| formula | system | theory | remark | result |
|---|---|---|---|---|
| H-saturated Ge(110) (one H bonded to each top Ge atom) after 2.2 HCl per nm² have been adsorbed | 1.36 nm² supercell | r²SCAN+rVV10 | a rebuilt layer, which a real surface needn't reach | mean Bader charge (added H bonded to 1 Ge) -0.31 e; mean H-Ge bond length (added H bonded to 1 Ge) 1.533 Å |
| Co(EtCp)2 adsorbed on Si-terminated CoSi2(111) precovered with 16.1 Si per nm² | supercell area of 1.49 nm² | optB88-vdW//rev-vdW-DF2 | the same calculation in rev-vdW-DF2 missed its lab check on clean surfaces | adsorption energy (negative if bound) -1.85 eV |
| the transition state in the aqueous oxidation of the Si-Si bond of SiH2F-SiH3 (a cluster model of silicon) by H2O2 with HF | 3 further explicit waters, etchant at 1 mol/L, its parts already together, one-step oxidation; at this point: 3 Si-O bonds form, Si-Si breaks, O-O breaks and 4 H transfers | ωB97M-V/SMD//B3LYP-D4 | - | Si-Si Wiberg bond order (bond to the leaving group) 0.77; intrinsic atomic orbital charge on the central Si 1.02 e; intrinsic atomic orbital charge on the leaving Si 0.34 e |
| H2 on the methylcyclopentadienyl-modified Ru(0001) slab (initial MeCp surface density 2.5 per nm²) | supercell area of 1.59 nm² | rev-vdW-DF2 | this method missed its lab check on clean surfaces; an adsorbed state may be short-lived; it may split as it lands; the clean surface's cell may differ in width | change in adsorption energy from the clean surface (positive if weaker) 0.17 eV |